First-principles data

Cu2 Ga1 Ge1 La1 in #129 by N12 → density of states within about 0.4 eV of the Fermi energy 0.461 states/eV per atom
Pd4 Rh1 Y5(1 1 0) in #123, 7.3 Å film by DFT-HSE06 → work function Φ 3.33 eV
Fe1 Ru3 Zn12 in #38 by DFT-HSE06 (remark: doubtful: it includes the strain energy of another functional's geometry) → E_f -0.14 eV/atom
Ga3 Pd1 Sr3 in #2, neutral Ga monovacancy (next to 2 Ga), 28-atom cell by DFT-HSE06 → density of states within about 0.4 eV of the Fermi energy 0.555 states/eV per atom
ordered In0.5Al0.5P0.5Sb0.5 in #160, neutral P monovacancy (next to 4 Al), 32-atom cell by DFT-HSE06 → calculated E_gap (HOMO-LUMO) 0.000 eV
Cu2 Ge1 S3 in #44, P-for-S substitution (next to 3 Cu and 1 Ge), 1 in 15 by r2SCAN+D3(BJ)-ATM (remark: doubtful: it includes the strain energy of another functional's geometry) → substitutional energy 1.16 eV
Nb2Co3Sn in P63/mmc, (10-10) surface, 12.9 Å film by DFT-HSE06 → calculated bandgap energy 0.00 eV
AgAlSnTe4 in I-4 by DFT-PBEsol → a-axis lattice constant 6.176 Å, unit-cell edge length c 11.79 Å
Nb1 O5 V1 in #12, Mo-for-Nb substitution, 1 in 6 by rVV10 → calculated widest gap in the density of states around E_F 1.914 eV, calculated E_gap (HOMO-LUMO) 0.144 eV
Ir3RhCo4 in R3m by DFT (LDA) → density of states within about 0.2 eV of the Fermi energy 1.245 states/eV per atom, near-E_F spin polarization -32.18 %, largest atomic spin magnetic moment 1.679 μ_B
ordered K0.5Li0.5NbO3 in #146 by SevenNet-0+D3(BJ) (machine-learned potential) → E_f -2.48 eV/atom
Ag1 Fe2 Pd8, (100) surface slab, about 13 Å thick (on the ordered crystal's own axes), with Ru for the outermost Fe by OFR2 (remark: doubtful) → work function Φ 4.66 eV